Simulation summary

compound & space group & case & method & remark & result & experimental value \\
\hline
weberite-type Dy3O7Ta & C2221 & - & r2SCAN meta-GGA & signs depend on the cell's orientation & e14 -0.14 C/m2; e25 0.04 C/m2; e36 -0.27 C/m2 & - \\
orthorhombic Ba2SSe3Ti & Immm & - & HSE06 with spin–orbit coupling & - & intrinsic Seebeck coefficient at 300 K with DOS scattering -410 μV K⁻¹; intrinsic Seebeck coefficient at 600 K with DOS scattering -338 μV K⁻¹; intrinsic Seebeck coefficient at 900 K with DOS scattering -257 μV K⁻¹ & - \\
α-zirconium sulphate & - & - & r2SCAN meta-GGA & - & convex hull distance ΔE_hull 0.0 meV/atom; E_coh 5.16 eV/atom; ρ 3.63 g/cm^3 & density 3.71 g/cm³ (α, single crystal, direct density measurement) \\
orthorhombic sodium yttrium borohydride & Cmcm & hole carriers & HSE06 with spin–orbit coupling & - & Seebeck coefficient S at T = 900 K and doping concentration 1e+18 cm⁻³ 821 μV K⁻¹; Seebeck coefficient S at T = 900 K and doping concentration 1e+19 cm⁻³ 622 μV K⁻¹; Seebeck coefficient S at T = 900 K and doping concentration 1e+20 cm⁻³ 424 μV K⁻¹; Seebeck coefficient S at T = 900 K and doping concentration 1e+21 cm⁻³ 224 μV K⁻¹ & - \\
hexagonal BaPd5 & P6/mmm & - & r2SCAN meta-GGA & - & frequency of the highest phonon mode 243 cm⁻¹; average phonon frequency 119 cm⁻¹; first-moment Debye temperature 228 K; widest gap in the phonon density of states 0 cm⁻¹; zero-point energy (ZPE) 22.1 meV/atom; gravimetric heat capacity at constant volume (298 K) 0.216 J g⁻¹ K⁻¹ & - \\
orthorhombic Ga2Se4Sn & Cccm & hole carriers & HSE06 with spin–orbit coupling & - & Seebeck coefficient S at T = 900 K and doping concentration 1e+18 cm⁻³ 625 μV K⁻¹; Seebeck coefficient S at T = 900 K and doping concentration 1e+19 cm⁻³ 427 μV K⁻¹; Seebeck coefficient S at T = 900 K and doping concentration 1e+20 cm⁻³ 240 μV K⁻¹; Seebeck coefficient S at T = 900 K and doping concentration 1e+21 cm⁻³ 83 μV K⁻¹ & - \\
hexagonal As4Ca3P2Sr3 & P-62m & for T = 600 K & r2SCAN+rVV10 & - & third- to second-order force ratio F3/F2 in percent at classical thermal displacements 28; percent of heat-carrying phonon scattering due to four-phonon processes 8; tunnelling contribution as a percentage of thermal conductivity 10 & - \\
tetragonal Rh2TaZn & I4/mmm & - & r2SCAN meta-GGA & - & electron-phonon coupling strength 0.25; proportion of the total e-ph coupling strength λ carried by the three lowest-lying branches 53 %; Tc 0.00 K; superconducting critical temperature Tc (anisotropic calculation) 0.00 K; γ (with electron-phonon mass enhancement) 3.3 mJ/(K² mol of formula units); N(EF) for both spins 0.28 per eV per atom & - \\